DFT results

We ran MACE-MPA-0 (machine-learned potential) on Pb6C5Ge (P31m) and found that its elastic constant C44 is 29.87 GPa, its Poisson's ratio (Hill average) is 0.294, its longitudinal speed of sound in a polycrystal is 3.517 km/s, its transverse speed of sound in a polycrystal is 1.900 km/s and its elastic Debye temperature is 229.7 K.
When LiInSeTe (I212121) is calculated with AM05, the volume is 29.9 Å³/atom.
When Cu2GeO4Sn (P-3m1) is calculated with r2SCAN (remark: doubtful: it includes the strain energy of another functional's geometry), the formation energy is -0.82 eV/atom.
When AuSn8Sb (C222) (+0.75% biaxial strain in the (001) plane) is calculated with PET-OMAD-S (machine-learned potential), the volume is 26.7 Å³/atom.